Crystal	Space group	Theory	Remark	net spin moment [μB per atom]
BaAlO(BO3)	C2/c	r2SCAN	-	0.00
Tl$_3$SeBr	Cmc2$_1$	r2SCAN	-	0.00
K$_6$CdO$_4$	P6$_3$mc	r2SCAN	-	0.00
Cs$_3$MnCrO$_8$	R3m	r2SCAN+U	-	0.00
HfHgB	P$\bar{3}$m1	r2SCAN	-	0.00
ZnRhF5	C2/c	r2SCAN	-	0.00
barium thorium nitride BaTh2N3	P-3m1	r2SCAN	-	0.00
potassium cyanamide	C2/m	r2SCAN	-	0.00
Er2Co2Tl	Cmmm	r2SCAN	4f moments left out	0.00
YAlSi	Cmcm	r2SCAN	-	0.00
SrSnS$_2$	P2$_1$/m	r2SCAN+rVV10	-	0.00
Ca$_2$H$_3$Br	P6$_3$/mmc	r2SCAN	-	0.00